DFT results

| crystal | symmetry | system | method | result |
|---|---|---|---|---|
| ordered Mg0.5Zn0.5O | No. 31 | +0.8% biaxial strain in the (001) plane | MACE-MPA-0 (machine-learned potential) | strain energy per atom 0.686 meV per atom; average of the two in-plane principal stresses (tension taken as positive) 1.071 GPa |
| GaSnSb | No. 164 | -1.5% uniaxial strain along [1-100] | LDA | mean density of states in a window of roughly ±0.2 eV centred on EF 0.027 states/eV per atom; strain energy per atom 1.579 meV per atom; uniaxial tensile stress (negative in compression) -1.117 GPa |